Computed values

Calculations on a neutral Nb vacancy defect (site 2 of 7) in Nb13W3 (space group No. 38) (32-atom cell) with r2SCAN yield a density of states within about 0.4 eV of the Fermi level of 1.074 states/eV per atom. Calculations on Au2Zn3Sn2 (space group No. 194) with r2SCAN+SOC yield a density of states within about 0.4 eV of the Fermi level of 0.306 states/eV per atom. With r2SCAN+D3(BJ)-ATM, we obtain for a neutral Nb vacancy defect (next to 14 Nb) in Nb5In (space group No. 123) (24-atom cell) a density of states within about 0.4 eV of the Fermi level of 0.887 states/eV per atom. With HSE06, we obtain for a neutral interstitial H atom in ordered SrPd2P1.5Sb0.5 (space group No. 115) (30-atom cell) a density of states within about 0.4 eV of the Fermi level of 0.359 states/eV per atom. With r2SCAN, we obtain for ordered VSnS2.5Se1.5 (space group No. 6) a density of states within about 0.4 eV of the Fermi level of 0.433 states/eV per atom, a spin polarisation near the Fermi level of 67.04 % and a largest spin moment on one atom of 1.303 μB. With HSE12, we obtain for P replacing N (site 1 of 6) in Hf3Zr2TaN6 (space group No. 156) (4.17% P) a density of states within about 0.4 eV of the Fermi level of 0.207 states/eV per atom. Calculations on a neutral Ga-on-Rh antisite in Rh2Ga5 (space group P-1) (28-atom cell) with r2SCAN+SOC yield a density of states within about 0.4 eV of the Fermi level of 0.266 states/eV per atom. With MS-PBEl, we obtain for Mn7CrCo4Ge4 (space group No. 215) (remark: doubtful) a density of states within about 0.4 eV of the Fermi level of 0.367 states/eV per atom, a spin polarisation near the Fermi level of 90.48 % and a largest spin moment on one atom of 2.990 μB. With OFR2, we obtain for W4Mo3C7 (space group No. 187) a density of states within about 0.4 eV of the Fermi level of 0.193 states/eV per atom. With LDA, we obtain for Cu replacing Au in LaAuSi (space group No. 194) (12.5% Cu) a density of states within about 0.4 eV of the Fermi level of 0.613 states/eV per atom. With HSE06, we obtain for a neutral interstitial N atom in Ba3ScHf2O9 (space group No. 164) (30-atom cell) (remark: doubtful: the average over energy may be far from the value at the Fermi level itself, and can even change the other way) a density of states within about 0.4 eV of the Fermi level of 0.090 states/eV per atom. With PBEsol, we obtain for In replacing Zn (next to 12 Zn) in PdZn7 (space group No. 225) (1 in 28) a density of states within about 0.4 eV of the Fermi level of 0.287 states/eV per atom. Calculations on Bi substituting for Pd (4-fold site) in Pd2Si (space group P31m) (1 in 18) with HSE06 yield a density of states within about 0.4 eV of the Fermi level of 0.201 states/eV per atom. With r2SCAN, we obtain for a neutral Au vacancy defect (13-fold site) in Au4Ag3Al (space group No. 123) (32-atom cell) a density of states within about 0.4 eV of the Fermi level of 0.279 states/eV per atom. Calculations on Zr6CoGa2 (space group No. 189) with WC yield a density of states within about 0.4 eV of the Fermi level of 1.109 states/eV per atom. With optB88-vdW, we obtain for Cd replacing Ag (next to 8 Ag and 4 Cu) in Ag5Cu4 (space group No. 157) (20% Cd) a density of states within about 0.4 eV of the Fermi level of 0.276 states/eV per atom. With r2SCAN, we obtain for a neutral Ag interstitial in Ag4GaSn (space group No. 12) (24-atom cell) a density of states within about 0.4 eV of the Fermi level of 0.271 states/eV per atom. Calculations on Al replacing Pt (site 1 of 3) in Zr3Pt4 (space group No. 148) (1 in 16) with HSE06 yield a density of states within about 0.4 eV of the Fermi level of 0.428 states/eV per atom. With LDA, we obtain for a neutral interstitial H atom in SrAlSi2 (space group No. 164) (32-atom cell) a density of states within about 0.4 eV of the Fermi level of 0.214 states/eV per atom. Calculations on Mo replacing Pd in PdIn (space group No. 221) (1 in 16) with PBEsol yield a density of states within about 0.4 eV of the Fermi level of 0.364 states/eV per atom. Calculations on BaLaTe2 (space group No. 123) with r2SCAN+D4 yield a density of states within about 0.4 eV of the Fermi level of 0.546 states/eV per atom. Calculations on Cl replacing S (next to 4 Ba and 2 La) in Ba5La3S8 (space group No. 166) (1 in 16) with HSE06 yield a density of states within about 0.4 eV of the Fermi level of 0.315 states/eV per atom. With r2SCAN, we obtain for S replacing B (9-fold site) in Ti3B4 (space group No. 12) (1 in 20) a density of states within about 0.4 eV of the Fermi level of 0.308 states/eV per atom. Calculations on Li substituting for In in antiperovskite Sc3InN (space group Pm-3m) (1 in 8) with r2SCAN yield a density of states within about 0.4 eV of the Fermi level of 0.458 states/eV per atom.